Calculated properties

Task: estimate the transition-state theory on r²SCAN+rVV10 (no better than guessing on published processes) result for the initial uptake of MoCl5 after the inhibitor aniline (100 Pa; a full layer wherever it stays) on bare Mo(110) versus α-cristobalite SiO2(101) with 4.9 single silanols per nm² (precursor at 10 Pa) (remark: this method missed its lab check on sticking probabilities; first steps on ideal surfaces, not a film's selectivity; the limits are for a further step that takes 1 s or no time; this approach missed its lab check on selectivity; uptake on hydroxylated cristobalite may be too high).
Answer: lower limit of log10 of the uptake rate on Mo(110) over that on hydroxylated cristobalite (400 °C) -1.8, lower limit of log10 of the uptake rate on Mo(110) over that on hydroxylated cristobalite (550 °C) -2.1, upper limit of log10 of the uptake rate on Mo(110) over that on hydroxylated cristobalite (400 °C) 0.0 and upper limit of log10 of the uptake rate on Mo(110) over that on hydroxylated cristobalite (550 °C) 0.2